Relaxed structures from a DFT study of Si on Ga's site at the Ga core of the 90° Shockley partial in GaSb (F-43m)

They can include metastable forms and reference structures, such as a clean host or a free molecule. Learned potentials proposed many of the starting structures, and made any amorphous part.

The defect in the dipole's cell (Ga287Sb288Si, net moment 1 μB), relaxed in r2SCAN:
576
Lattice="21.2393 -21.3152 0.0118 23.7565 21.3152 -0.032 0 0 17.3492" pbc="T T T"
Sb 22.111 -18.209 0.022
Ga 24.578 -17.304 0.03
Sb 24.48 -14.651 0.013
Sb 16.968 -14.644 0.019
Ga 19.475 -13.752 0.022
Ga 26.949 -13.732 0.004
Sb 11.881 -11.103 0.027
Sb 19.44 -11.089 0.014
Ga 21.948 -10.206 0.01
Sb 21.982 -7.546 0.008
Ga 24.49 -6.658 0.001
Ga 31.899 -6.729 0.009
Ga 9.301 -6.621 0.019
Ga 16.983 -6.647 0.002
Sb 31.929 -4.092 -0.001
Sb 39.189 -4.073 -0.005
Sb 17.106 -3.986 -0.005
Sb 24.609 -3.998 -0.001
Sb 9.211 -3.949 0.023
Ga 4.15 -3.104 0.025
Ga 19.657 -3.107 -0.001
Sb 20.006 -0.46 -0.002
Sb 41.346 -0.466 -0.012
Ga 38.833 0.396 -0.011
Ga 1.246 0.45 0.035
Sb 38.341 3.047 0.015
Sb 8.269 3.12 0.012
Sb 22.854 3.103 -0.006
Sb 15.517 3.231 0
Ga 25.381 4.007 -0.007
Ga 40.831 4.009 0.003
Ga 17.996 4.058 -0.003
Sb 33.097 6.597 0.019
Sb 18.065 6.69 0.001
Sb 25.501 6.666 -0.004
Ga 28.025 7.544 0
Ga 35.629 7.513 0.003
Ga 20.551 7.569 -0.007
Sb 20.573 10.216 -0.002
Sb 28.063 10.209 -0.001
Ga 15.61 11.053 0.017
Ga 23.061 11.111 -0.009
Ga 30.581 11.092 0.012
Sb 23.023 13.766 -0.01
Sb 30.555 13.764 0
Ga 18.044 14.601 -0.01
Ga 25.516 14.656 -0.01
Sb 25.412 17.314 -0.015
Ga 20.391 18.189 -0.008
Ga 34.411 -3.273 0.142
Sb 3.799 -0.445 0.096
Ga 8.609 0.452 0.089
Ga 33.077 3.901 0.058
Sb 15.579 13.687 0.055
Ga 14.954 0.67 0.333
Sb 34.881 -0.71 0.555
Ga 12.663 0.671 1.318
Sb 13.227 -3.859 2.003
Sb 11.878 3.155 2.021
Sb 30.628 -11.096 2.14
Ga 13.172 -6.55 2.095
Ga 15.858 -3.046 2.141
Sb 37.516 -0.575 2.059
Sb 31.078 -0.501 2.118
Ga 26.277 0.456 2.095
Sb 26.637 3.103 2.15
Ga 7.017 4.061 2.145
Ga 14.289 4.152 2.131
Ga 9.416 7.594 2.097
Sb 18.381 -18.2 2.191
Ga 20.866 -17.297 2.194
Sb 20.749 -14.643 2.184
Sb 28.189 -14.619 2.159
Ga 15.653 -13.8 2.189
Ga 23.238 -13.754 2.18
Sb 15.65 -11.109 2.177
Sb 23.198 -11.1 2.174
Ga 33.129 -10.282 2.155
Ga 10.621 -10.164 2.196
Ga 18.173 -10.209 2.185
Ga 25.688 -10.209 2.17
Sb 33.116 -7.659 2.157
Sb 25.712 -7.557 2.168
Sb 10.633 -7.462 2.183
Sb 18.211 -7.535 2.189
Ga 20.739 -6.658 2.179
Ga 28.205 -6.676 2.157
Sb 5.455 -3.972 2.202
Sb 20.864 -3.995 2.183
Sb 28.298 -4.022 2.159
Ga 30.792 -3.159 2.173
Ga 37.998 -3.172 2.172
Ga 23.392 -3.096 2.167
Ga 7.959 -3.025 2.24
Sb 16.41 -0.432 2.24
Sb 23.723 -0.446 2.151
Ga 18.902 0.449 2.199
Ga 42.529 0.462 2.154
Sb 4.587 3.102 2.18
Sb 19.148 3.103 2.168
Ga 36.946 3.841 2.183
Ga 21.645 4.003 2.165
Ga 29.21 3.961 2.157
Sb 29.296 6.638 2.16
Sb 36.885 6.557 2.166
Sb 21.762 6.659 2.163
Sb 14.354 6.76 2.165
Ga 31.843 7.499 2.201
Ga 16.849 7.567 2.17
Ga 24.262 7.562 2.163
Sb 16.855 10.198 2.181
Sb 24.303 10.221 2.164
Sb 31.868 10.197 2.179
Ga 19.33 11.097 2.167
Ga 26.809 11.114 2.165
Sb 19.289 13.743 2.165
Sb 26.786 13.777 2.163
Ga 21.764 14.64 2.16
Ga 29.293 14.677 2.171
Sb 21.654 17.29 2.152
Ga 24.123 18.194 2.152
Sb 23.797 20.854 2.161
Ga 35.587 -6.789 2.258
Sb 35.569 -4.163 2.324
Ga 5.085 0.462 2.26
Sb 34.295 2.988 2.27
Sb 7.671 -0.361 2.418
Ga 33.547 0.414 2.525
Sb 12.661 -0.379 3.854
Ga 12.076 -2.973 4.224
Ga 38.78 0.442 4.204
Ga 10.671 4.111 4.221
Sb 10.659 6.738 4.247
Sb 24.479 -14.654 4.349
Ga 26.955 -13.764 4.342
Sb 19.448 -11.098 4.346
Sb 26.908 -11.12 4.337
Ga 14.391 -10.16 4.333
Ga 21.954 -10.213 4.343
Ga 29.389 -10.248 4.315
Sb 21.988 -7.555 4.34
Sb 29.383 -7.618 4.325
Sb 14.408 -7.465 4.304
Ga 31.882 -6.841 4.323
Ga 24.491 -6.662 4.336
Sb 31.888 -4.227 4.317
Sb 39.217 -4.051 4.344
Sb 24.607 -4.005 4.331
Ga 19.619 -3.085 4.347
Ga 27.111 -3.11 4.325
Sb 27.379 -0.457 4.307
Sb 41.331 -0.462 4.31
Ga 29.871 0.436 4.251
Ga 1.256 0.458 4.342
Sb 15.437 3.102 4.273
Sb 22.867 3.105 4.33
Sb 38.334 3.082 4.341
Sb 8.206 3.226 4.334
Ga 17.924 3.988 4.33
Ga 25.395 4.005 4.32
Ga 40.84 4.005 4.322
Sb 18.037 6.641 4.336
Sb 25.515 6.67 4.325
Ga 20.526 7.537 4.33
Ga 35.628 7.505 4.338
Ga 13.132 7.605 4.332
Ga 28.04 7.559 4.324
Sb 13.123 10.226 4.335
Sb 20.56 10.189 4.329
Sb 28.087 10.233 4.327
Ga 23.046 11.094 4.333
Ga 30.611 11.14 4.337
Sb 23.011 13.75 4.331
Sb 30.62 13.83 4.331
Ga 18.055 14.619 4.34
Ga 25.5 14.64 4.329
Sb 25.386 17.296 4.325
Ga 20.423 18.2 4.325
Sb 22.122 -18.205 4.361
Ga 24.593 -17.302 4.36
Sb 16.975 -14.65 4.351
Ga 19.482 -13.758 4.35
Sb 11.879 -11.106 4.358
Ga 16.955 -6.608 4.354
Ga 9.385 -6.5 4.362
Sb 17.044 -3.936 4.362
Sb 9.412 -3.788 4.366
Ga 4.113 -3.119 4.358
Sb 3.766 -0.459 4.362
Sb 19.983 -0.439 4.42
Ga 15.146 0.432 4.383
Ga 22.532 0.454 4.356
Sb 30.436 3.055 4.352
Ga 33.065 3.879 4.444
Sb 33.093 6.582 4.398
Ga 15.622 11.046 4.357
Sb 15.605 13.673 4.387
Ga 34.307 -3.29 4.494
Ga 8.786 0.66 4.706
Sb 33.846 -0.695 4.987
Ga 11.074 0.655 5.684
Sb 31.191 -0.659 6.256
Sb 37.72 -0.486 6.424
Sb 11.824 3.141 6.365
Ga 9.429 7.581 6.434
Sb 18.365 -18.205 6.53
Ga 20.855 -17.305 6.529
Sb 20.741 -14.649 6.524
Sb 28.191 -14.611 6.524
Ga 23.234 -13.762 6.519
Ga 15.702 -13.744 6.515
Sb 15.673 -11.072 6.498
Sb 23.19 -11.108 6.515
Sb 30.634 -11.099 6.48
Ga 10.621 -10.168 6.527
Ga 18.193 -10.196 6.511
Ga 25.682 -10.223 6.507
Ga 33.121 -10.243 6.513
Sb 25.701 -7.573 6.507
Sb 33.114 -7.619 6.519
Sb 10.631 -7.468 6.528
Sb 18.228 -7.534 6.504
Ga 20.751 -6.656 6.506
Ga 28.194 -6.705 6.496
Ga 13.167 -6.554 6.494
Sb 28.263 -4.062 6.497
Sb 5.43 -4.006 6.515
Sb 20.875 -3.999 6.5
Sb 13.217 -3.862 6.479
Ga 30.753 -3.254 6.464
Ga 37.975 -3.151 6.5
Ga 7.921 -3.051 6.515
Ga 23.402 -3.101 6.5
Sb 23.739 -0.453 6.514
Ga 26.246 0.476 6.491
Ga 42.56 0.462 6.468
Sb 4.591 3.116 6.518
Sb 19.125 3.093 6.503
Sb 26.616 3.119 6.499
Ga 14.309 4.009 6.458
Ga 21.637 3.99 6.495
Ga 29.171 4.001 6.49
Ga 37.046 3.988 6.526
Ga 7.034 4.071 6.523
Sb 14.334 6.657 6.479
Sb 21.757 6.651 6.498
Sb 29.28 6.666 6.502
Sb 36.949 6.657 6.507
Ga 16.82 7.532 6.503
Ga 24.261 7.547 6.494
Ga 31.82 7.537 6.533
Sb 16.845 10.172 6.522
Sb 24.3 10.207 6.498
Sb 31.859 10.222 6.513
Ga 19.327 11.068 6.499
Ga 26.806 11.094 6.497
Sb 19.298 13.714 6.494
Sb 26.775 13.756 6.496
Ga 21.767 14.642 6.501
Ga 29.279 14.649 6.494
Sb 21.665 17.297 6.497
Ga 24.136 18.204 6.5
Sb 23.854 20.869 6.504
Ga 35.603 -6.79 6.564
Sb 35.577 -4.162 6.615
Ga 15.81 -3.006 6.553
Sb 7.338 -0.436 6.647
Ga 4.861 0.457 6.569
Ga 18.671 0.453 6.578
Sb 34.527 3.052 6.616
Sb 16.067 -0.347 6.729
Ga 35.275 0.477 6.878
Sb 11.086 -0.416 8.193
Ga 30.121 0.442 8.52
Ga 10.693 4.102 8.548
Ga 29.413 -10.208 8.65
Sb 14.444 -7.516 8.64
Ga 11.719 -3.011 8.553
Sb 27.535 -0.457 8.591
Sb 41.396 -0.464 8.645
Ga 38.905 0.428 8.574
Sb 30.472 3.085 8.629
Sb 10.652 6.723 8.601
Ga 13.138 7.564 8.641
Sb 13.128 10.188 8.65
Sb 22.118 -18.206 8.702
Ga 24.585 -17.301 8.687
Sb 16.971 -14.638 8.691
Sb 24.487 -14.647 8.689
Ga 19.478 -13.749 8.692
Ga 26.958 -13.732 8.687
Sb 11.88 -11.097 8.698
Sb 19.442 -11.087 8.687
Sb 26.925 -11.087 8.68
Ga 14.403 -10.195 8.671
Ga 21.95 -10.203 8.682
Sb 29.429 -7.564 8.664
Sb 21.982 -7.545 8.681
Ga 24.491 -6.657 8.675
Ga 31.922 -6.7 8.681
Ga 9.302 -6.619 8.7
Ga 16.982 -6.646 8.676
Sb 31.969 -4.05 8.675
Sb 39.208 -4.094 8.65
Sb 17.103 -3.985 8.667
Sb 24.609 -3.997 8.673
Sb 9.216 -3.948 8.702
Ga 4.155 -3.105 8.701
Ga 19.653 -3.106 8.674
Ga 27.119 -3.097 8.66
Sb 19.997 -0.458 8.678
Ga 1.262 0.456 8.745
Ga 22.514 0.457 8.66
Sb 8.279 3.115 8.657
Sb 22.852 3.104 8.67
Sb 38.349 3.059 8.686
Sb 15.521 3.236 8.668
Ga 33.078 3.901 8.725
Ga 25.379 4.009 8.668
Ga 40.843 4.017 8.675
Ga 18 4.06 8.671
Sb 33.097 6.598 8.689
Sb 18.068 6.691 8.674
Sb 25.499 6.667 8.671
Ga 28.023 7.544 8.675
Ga 35.626 7.521 8.671
Ga 20.552 7.57 8.669
Sb 20.574 10.217 8.673
Sb 28.063 10.21 8.673
Ga 15.613 11.052 8.69
Ga 23.063 11.109 8.668
Ga 30.581 11.094 8.686
Sb 15.586 13.685 8.726
Sb 23.026 13.763 8.67
Sb 30.556 13.767 8.672
Ga 18.057 14.583 8.657
Ga 25.518 14.655 8.668
Sb 25.416 17.312 8.668
Ga 20.406 18.185 8.663
Ga 34.473 -3.262 8.831
Sb 3.803 -0.447 8.798
Ga 8.637 0.451 8.769
Ga 14.962 0.677 9.009
Sb 34.997 -0.681 9.312
Ga 12.67 0.669 9.991
Sb 37.611 -0.652 10.611
Sb 13.234 -3.866 10.676
Sb 11.888 3.156 10.68
Sb 28.197 -14.644 10.843
Ga 23.236 -13.75 10.85
Sb 15.649 -11.108 10.849
Sb 23.198 -11.097 10.846
Sb 30.626 -11.1 10.815
Ga 33.127 -10.288 10.828
Ga 25.689 -10.205 10.846
Sb 33.114 -7.663 10.831
Sb 25.715 -7.553 10.841
Ga 28.209 -6.672 10.829
Ga 13.177 -6.556 10.773
Sb 28.303 -4.016 10.828
Ga 38.005 -3.266 10.839
Ga 30.799 -3.152 10.845
Ga 23.39 -3.095 10.838
Ga 15.862 -3.048 10.817
Sb 31.09 -0.494 10.772
Sb 23.722 -0.445 10.825
Ga 26.274 0.458 10.766
Ga 42.507 0.469 10.837
Sb 19.147 3.104 10.844
Sb 26.636 3.104 10.823
Ga 36.931 3.853 10.843
Ga 7.021 4.025 10.791
Ga 21.645 4.004 10.842
Ga 29.21 3.959 10.83
Ga 14.297 4.155 10.801
Sb 29.296 6.637 10.834
Sb 36.882 6.565 10.834
Sb 21.762 6.66 10.839
Sb 14.355 6.762 10.836
Ga 9.416 7.59 10.764
Ga 16.851 7.566 10.844
Ga 24.263 7.563 10.84
Sb 24.306 10.223 10.841
Ga 19.332 11.094 10.843
Ga 26.813 11.117 10.84
Sb 19.288 13.739 10.844
Sb 26.793 13.783 10.84
Ga 21.763 14.638 10.838
Ga 29.303 14.684 10.846
Sb 21.65 17.289 10.833
Ga 24.119 18.194 10.831
Sb 23.773 20.852 10.847
Sb 18.383 -18.194 10.866
Ga 20.869 -17.29 10.867
Sb 20.746 -14.639 10.858
Ga 15.653 -13.798 10.86
Ga 10.623 -10.169 10.871
Ga 18.172 -10.209 10.858
Sb 10.638 -7.47 10.857
Sb 18.21 -7.536 10.862
Ga 35.59 -6.818 10.935
Ga 20.738 -6.658 10.852
Sb 5.465 -3.958 10.881
Sb 20.863 -3.995 10.856
Ga 7.986 -3.04 10.94
Sb 16.398 -0.432 10.925
Ga 18.894 0.449 10.882
Sb 34.284 3.003 10.947
Sb 4.577 3.112 10.856
Ga 31.841 7.501 10.872
Sb 16.856 10.196 10.855
Sb 31.868 10.198 10.851
Sb 35.563 -4.191 11.02
Ga 5.063 0.481 10.963
Sb 7.684 -0.345 11.132
Ga 33.55 0.428 11.218
Sb 12.635 -0.381 12.524
Ga 12.093 -2.983 12.901
Sb 41.223 -0.466 12.942
Ga 29.884 0.43 12.921
Ga 38.641 0.441 12.917
Sb 15.436 3.102 12.945
Ga 10.702 4.104 12.879
Sb 10.648 6.731 12.919
Sb 22.118 -18.201 13.036
Ga 24.584 -17.287 13.034
Sb 16.965 -14.654 13.024
Sb 24.472 -14.644 13.023
Ga 19.474 -13.762 13.024
Ga 26.953 -13.769 13.013
Sb 11.881 -11.111 13.032
Sb 19.443 -11.101 13.02
Sb 26.907 -11.125 13.009
Ga 29.387 -10.251 12.99
Ga 14.392 -10.164 13.009
Ga 21.95 -10.215 13.016
Sb 21.986 -7.557 13.013
Sb 29.38 -7.621 12.998
Sb 14.412 -7.469 12.981
Ga 31.88 -6.848 12.998
Ga 24.489 -6.66 13.007
Ga 16.959 -6.611 13.029
Ga 9.391 -6.527 13.039
Sb 31.879 -4.233 12.99
Sb 39.204 -4.065 13.043
Sb 24.606 -4.004 13.001
Sb 17.048 -3.939 13.037
Sb 9.438 -3.811 13.045
Ga 4.111 -3.122 13.035
Ga 19.622 -3.086 13.022
Ga 27.11 -3.108 12.993
Sb 3.734 -0.464 13.039
Sb 27.386 -0.455 12.973
Ga 1.223 0.461 13.022
Ga 22.535 0.454 13.032
Sb 22.868 3.105 13.005
Sb 30.435 3.053 13.026
Sb 38.312 3.09 13.002
Sb 8.218 3.219 13.028
Ga 17.926 3.987 13.007
Ga 25.397 4.005 12.996
Ga 40.833 4 12.993
Sb 18.035 6.64 13.011
Sb 25.516 6.669 13
Ga 20.525 7.537 13.007
Ga 35.628 7.502 13.014
Ga 13.128 7.592 13.006
Ga 28.041 7.557 12.999
Sb 13.116 10.214 13.009
Sb 20.559 10.19 13.008
Sb 28.089 10.232 13.002
Ga 15.618 11.03 13.033
Ga 23.046 11.095 13.009
Ga 30.612 11.136 13.012
Sb 23.009 13.75 13.008
Sb 30.622 13.828 13.007
Ga 18.048 14.603 13.022
Ga 25.5 14.64 13.005
Sb 25.383 17.296 13.002
Ga 20.401 18.198 12.997
Sb 19.985 -0.44 13.097
Ga 15.127 0.437 13.067
Ga 33.055 3.895 13.123
Sb 33.089 6.591 13.071
Sb 15.599 13.654 13.07
Ga 34.295 -3.294 13.18
Si 8.749 0.69 13.369
Sb 33.8 -0.698 13.651
Ga 11.065 0.654 14.358
Sb 31.173 -0.676 14.94
Sb 11.805 3.142 15.044
Ga 30.738 -3.274 15.139
Ga 42.464 0.45 15.134
Ga 14.31 3.995 15.134
Ga 9.428 7.574 15.113
Sb 18.35 -18.207 15.201
Ga 20.845 -17.308 15.203
Sb 20.731 -14.652 15.199
Sb 28.191 -14.622 15.192
Ga 23.224 -13.764 15.197
Ga 15.699 -13.748 15.193
Sb 15.672 -11.076 15.174
Sb 23.184 -11.109 15.189
Sb 30.629 -11.107 15.155
Ga 33.117 -10.253 15.188
Ga 10.624 -10.179 15.204
Ga 18.193 -10.199 15.187
Ga 25.676 -10.224 15.176
Sb 25.694 -7.574 15.178
Sb 33.105 -7.631 15.195
Sb 10.638 -7.48 15.207
Sb 18.229 -7.536 15.18
Ga 35.592 -6.801 15.24
Ga 20.753 -6.658 15.181
Ga 28.187 -6.711 15.169
Ga 13.172 -6.56 15.17
Sb 28.248 -4.068 15.168
Sb 5.437 -3.993 15.19
Sb 20.878 -4.001 15.175
Sb 13.224 -3.866 15.157
Ga 37.945 -3.152 15.192
Ga 7.943 -3.059 15.166
Ga 23.405 -3.102 15.173
Ga 15.817 -3.007 15.229
Sb 23.748 -0.454 15.186
Sb 37.642 -0.491 15.154
Ga 4.841 0.48 15.216
Ga 26.258 0.473 15.163
Sb 4.575 3.131 15.192
Sb 19.125 3.092 15.179
Sb 26.618 3.117 15.174
Ga 21.638 3.99 15.17
Ga 29.172 3.999 15.166
Ga 37.035 3.981 15.21
Ga 7.024 4.058 15.236
Sb 14.325 6.646 15.156
Sb 21.758 6.651 15.174
Sb 29.281 6.664 15.177
Sb 36.947 6.651 15.182
Ga 16.815 7.523 15.18
Ga 24.263 7.548 15.17
Ga 31.82 7.537 15.212
Sb 16.84 10.164 15.2
Sb 24.304 10.209 15.173
Sb 31.86 10.22 15.19
Ga 19.321 11.067 15.177
Ga 26.81 11.098 15.172
Sb 19.289 13.715 15.18
Sb 26.781 13.763 15.17
Ga 21.757 14.645 15.174
Ga 29.289 14.655 15.17
Sb 21.65 17.303 15.172
Ga 24.121 18.206 15.17
Sb 23.785 20.867 15.16
Sb 35.554 -4.177 15.298
Sb 7.346 -0.405 15.26
Ga 18.673 0.453 15.253
Sb 34.51 3.065 15.286
Sb 16.065 -0.347 15.404
Ga 35.173 0.48 15.557
Sb 11.056 -0.418 16.861
Ga 11.714 -3.016 17.222
Ga 30.127 0.442 17.209
Ga 10.685 4.1 17.24
Sb 26.914 -11.092 17.346
Ga 14.404 -10.198 17.348
Ga 29.403 -10.222 17.324
Sb 29.41 -7.583 17.338
Sb 14.445 -7.518 17.318
Ga 27.12 -3.1 17.338
Sb 27.541 -0.459 17.269
Ga 22.522 0.455 17.331
Sb 30.472 3.086 17.306
Sb 10.649 6.722 17.281
Ga 13.136 7.562 17.321
Sb 13.126 10.186 17.326
